Q: What does r2SCAN with HSE06 band edges + a polaron self-interaction correction give for a Ti substitutional on B (TiB) in zincblende BP (at the chemical-potential limit giving the lowest formation energy, Δμ(Ti) = -2.24 eV, Δμ(B) = -0.56 eV (elemental references)) (remark: not converged with the cell's size; not checked against measurements)?
A: The formation energy in the 0 charge state with the Fermi level at the valence band maximum is 5.70 eV.

Q: What does r2SCAN meta-GGA give for Cl at the Σ3 (111)[1-10] STGB in bcc Mo (substituted for Mo, areal solute concentration 5.82 atoms/nm²) (remark: the solute changed the boundary's structure)?
A: The nearest-neighbor Cl-Mo distance (shortest) is 2.43 Å, the q_Bader(Cl solute) is -0.92 e and the normal expansion relative to the clean grain boundary is -0.06 Å.

Q: What does a mean-field microkinetic model on rev-vdW-DF2 (worse than guessing on published processes) give for thermal ALD of Rh on Rh(111) from Rh(acac)3, then AlH3(N(CH3)3) (doses: 10 Pa for 2 s then 100 Pa for 10 s, with 5 s purges, acac: acetylacetonate) (remark: this model missed its lab check; the model has no sink for the precursor's carbon, so any that stays limits growth; the cycles deposit an excess of the co-reactant's metal, with solid RhAl favoured; the co-reactant alone keeps depositing its own metal)?
A: The net Rh deposition per ALD cycle at 100 °C is 0.0057 atoms/nm², the net Rh deposition per ALD cycle at 200 °C is 0.00 atoms/nm², the net Rh deposition per ALD cycle at 300 °C is 0.00 atoms/nm² and the net Rh deposition per ALD cycle at 400 °C is 0.00 atoms/nm².

Q: What does r2SCAN on r2SCAN+rVV10 geometries give for intact adsorbed NH3 on dehydrated amorphous SiO2 with strained, exposed Si sites and 1.4 free OH/nm² (adsorbate coverage of 0.69 per nm²) (remark: one small patch, and a learned potential made the glass; the surface is metastable, as it has a lower form)?
A: The change in the vacuum energy level from the adsorbate-free to the adsorbate-covered surface is -1.09 eV.

Q: What does HSE06 band edges on the r2SCAN+rVV10 line-up give for a short-circuited Mo(110)/Hf0.5Zr0.5O2(001)/Mo(110) capacitor with a polar Pca2_1 film (8-cation-layer monodomain film, cation-ordered, sharp interfaces, bcc Mo electrodes strained to the film lattice, 1/2 excess O per terminal cation at the top interface, P referenced to cubic fluorite and directed away from the top electrode) (remark: this method missed its lab check)?
A: The n-type Schottky barrier with polarisation pointing away from the interface is 1.84 eV, the Φ_n (P pointing toward the interface) is 1.81 eV, the hole Schottky barrier height with polarization pointing away from the interface is 3.92 eV and the depth of the valence-band maximum below the electrode Fermi level (P toward the interface) is 3.95 eV.

Q: What does binary-encounter-Bethe (BEB) theory on Hartree-Fock orbitals with an ωB97M-V threshold give for gaseous Ru(C2H4)(CO)4 (name: tetracarbonyl(ethylene)ruthenium) (remark: not checked against measurements; Hartree-Fock's electronic state may differ from DFT's)?
A: The total ionisation cross section σ_ion for 70 eV electrons is 19.4 Å², the total ionisation cross section σ_ion for 100 eV electrons is 19.7 Å², the total ionisation cross section σ_ion for 200 eV electrons is 16.6 Å², the total ionisation cross section σ_ion for 500 eV electrons is 10.3 Å² and the total ionisation cross section σ_ion for 1000 eV electrons is 6.35 Å².

Q: What does DD-PBE0 on r2SCAN+rVV10 geometries give for a rutile TiO2 supercell (8 formula units) containing 2 interstitial H plus 1 Mg substituting for Ti (lowest-energy configuration found, relaxed to zero stress, space group Cm) (remark: not checked against measurements)?
A: The calculated E_g is 3.8 eV.

Task: estimate the r2SCAN+rVV10//rev-vdW-DF2 result for the Langmuir–Hinshelwood step SiCl* + H* → HCl* + Si* on Si-terminated NbSi2(10-12) (remark: the same calculation in rev-vdW-DF2 missed its lab check).
Answer: E_TS − E_IS, with the reactants adsorbed separately as the initial state 2.05 eV

Q: What does PBEsol + Landauer transport give for C at the Σ9 (114)[1-10] symmetric tilt grain boundary in fcc Cu (interstitial, 0.92 solute atoms per nm²) (remark: the same calculation in r2SCAN missed its lab check on pure metals' clean boundaries; a lower structure may exist; may not be converged)?
A: The segregation-induced change in GB specific resistance is 0.11 fΩ m², the RA product is 0.228 fΩ m², the average reflection probability R is 20.6 % and the Landauer conductance per unit cross-sectional area is 0.9020 ×10¹⁵ S/m².

Task: estimate the RPBE//r2SCAN+rVV10 result for the reaction La* + 3 F* + 2 Al(CH3)3(g) → La vacancy + LaF(CH3)2(g) + 2 AlF(CH3)2(g) at a top La atom (originally bonded to 9 F) on (0001) facet of LaF3 (cell area 1.33 nm²) (remark: r2SCAN+rVV10 missed its lab check on which materials etch).
Answer: ΔE_overall per atom removed 4.52 eV

Task: estimate the RPA@PBEsol//r2SCAN+rVV10 result for H2O adsorbed on β-Si3N4(0001) with 6.0 F and 6.0 NH per nm² (coverage 0.67 per nm², intact) (remark: not checked against measurements).
Answer: binding energy to the surface (negative if bound) -0.33 eV

Q: What does ωB97M-V/SMD//B3LYP-D4 give for Si-O bond cleavage in Si(OH)3-OH by HCl in aqueous solution (1 M pre-complexed etchant, +3 explicit H2O, associative route) (remark: this method missed its lab check)?
A: The gas-phase electronic energy term in the Gibbs free energy barrier ΔG‡ at 25 °C is -51.6 kJ mol⁻¹, the ΔΔG‡_solv (continuum model, 25 °C) is 63.7 kJ mol⁻¹, the vibrational zero-point term in the activation Gibbs energy at T = 25 °C is 10.9 kJ mol⁻¹, the finite-temperature enthalpy correction to the Gibbs free energy barrier (without ZPVE) at 25 °C is 2.3 kJ mol⁻¹ and the entropic component of the activation free energy (−TΔS, 25 °C) is 46.4 kJ mol⁻¹.